Simulation summary

When the Gd-Pt-In compound GdPt4In in F-43m, No. 216 (+1.5% (001) biaxial strain) is calculated with CHGNet 0.3.0 (machine-learned potential), the strain energy is 2.253 meV/atom and the average in-plane stress (tensile positive) is 1.249 GPa.

When TiGeO4 in Cmmm (-1% biaxial strain in the (100) plane) is calculated with rigid-ion Morse (force field), the strain energy is 3.441 meV/atom and the average in-plane stress (tensile positive) is -5.660 GPa.